First-principles data

Formula; System; Theory; avg. P-host bond length (top atomic layer) [angstrom]; Average bond length between P in the second atomic layer and its host neighbors [angstrom]; Mean length of the P atom's bonds to the host (in the third atomic layer (between the dimer rows)) [Å]; Mean length of the P atom's bonds to the host (in the third atomic layer (under a dimer row)) [Å]; Mean length of the P atom's bonds to the host (in the fourth atomic layer (between the dimer rows)) [Å]; Mean length of the P atom's bonds to the host (in the fourth atomic layer (under a dimer row)) [Å]
clean Ge(001)-2×1, strained by −3.0% in its plane; neutral P atom on Ge's site, 1.20 nm² cell; r2SCAN+rVV10; 2.39; 2.38; 2.40; 2.36; 2.41; 2.37